{"formula": "La3IrSe2", "sg": "Fddd", "case": "193Ir Mössbauer spectrum", "xc": "r2SCAN+rVV10", "isomer shift at Ir nuclei with respect to a metallic Ir absorber [mm/s]": 3.77}
{"formula": "Zr3SbN", "sg": "Cmcm", "xc": "DFT (r2SCAN)", "plasma frequency ω_p [eV]": 2.74, "Fermi velocity v_F (rms) [×10⁵ m/s]": 3.65, "ρ_0λ product [×10⁻¹⁶ Ω m²]": 25.7, "plasma frequency along the direction where it is lowest [eV]": 2.08, "largest principal plasma frequency [eV]": 3.15, "ρλ product along the best axis [×10⁻¹⁶ Ω m²]": 20.3}
{"formula": "Ca2LaZn6", "sg": "P6/mmm", "xc": "DFT (r2SCAN)", "reflectivity at 450 nm [%]": 64, "reflectivity at 550 nm [%]": 67, "reflectivity at 633 nm [%]": 77, "reflectivity at 650 nm [%]": 78}
{"formula": "AgScSeS", "sg": "R3m", "xc": "DFT (r2SCAN)", "electron effective mass m_n* (density of states) [m₀]": 2.8, "N_c at 300 K [per cm³]": 1.2e+20, "gap to the next-higher conduction band [eV]": 1.32, "effective mass of holes [m₀]": 0.58, "hole DOS mass m_dh [m₀]": 0.97, "valence band effective density of states N_v at 300 K [per cm³]": 2.4e+19}
{"formula": "Mg3WO6", "sg": "Pa-3", "xc": "DFT (r2SCAN)", "E_g (r2SCAN, no SOC) [eV]": 4.07}
{"formula": "Ta5Nb6Pd", "sg": "Immm", "xc": "DFT (r2SCAN)", "density of states at the Fermi energy including spin-orbit interaction [per eV per atom]": 0.97}
{"formula": "K2CeSe3", "sg": "C2/m", "xc": "r2SCAN+rVV10", "energy separation between the two highest valence bands [eV]": 0.00}
{"formula": "Cs2HgPo", "sg": "Fm-3m", "xc": "hybrid DFT (HSE06)", "calculated lowest direct bandgap [eV]": 2.47, "calculated band gap with SOC [eV]": 1.67, "calculated minimum direct band gap with spin-orbit coupling [eV]": 1.86}
{"formula": "CuAu2Zn6", "sg": "Immm", "xc": "DFT (r2SCAN)", "heat of formation [eV/atom]": -0.11}
{"formula": "Cr(SeO3)2", "sg": "P21/c", "xc": "r2SCAN+U", "valence band effective density of states N_v at 300 K [per cm³]": 2.9e+20, "VB1–VB2 splitting in the spin channel of the VBM [eV]": 0.00, "separation of the valence-band edges of the two spin channels [eV]": 0.58}
{"formula": "chalcopyrite MgGeP2", "xc": "DFT (r2SCAN)", "shear modulus G [GPa]": 35.1, "tensile modulus [GPa]": 90.5, "Poisson's ratio σ": 0.29, "ρ [g/cm3]": 2.99, "inverse volume compressibility [GPa]": 71.1, "elastic anisotropy index Aᵁ": 0.93, "observed": "MgGeP2 (sphalerite, F-43m): density = 2.92 g/cm³ (298 K, X-ray)"}
{"formula": "GdMnGe2O7", "sg": "Cmme", "xc": "r2SCAN+U", "T_CW [K]": -7.3}
{"formula": "SrRh2O4", "sg": "Pmmn", "xc": "DFT (r2SCAN)", "elastic modulus c11 [GPa]": 240, "elastic modulus c12 [GPa]": 76.3, "elastic modulus c13 [GPa]": 108, "elastic modulus c22 [GPa]": 210, "elastic modulus c23 [GPa]": 82.2, "elastic modulus c33 [GPa]": 248}
{"formula": "trigonal FeGa2S4", "xc": "r2SCAN+rVV10", "m* of holes parallel to the (001) plane [m₀]": 5.3, "m_h* (∥ c) [m₀]": 9.4}
{"formula": "PaCm4O10", "sg": "I4/mmm", "xc": "hybrid DFT (HSE06)", "calculated band gap [eV]": 0.00}
{"formula": "Rb3TlAc2O6", "sg": "C2/m", "xc": "DFT (r2SCAN)", "nearest-neighbour bond length d(Tl–O) [Å]": 2.41, "nearest-neighbour bond length d(Ac–O) [Å]": 2.54, "nearest-neighbour bond length d(Rb–O) [Å]": 2.89}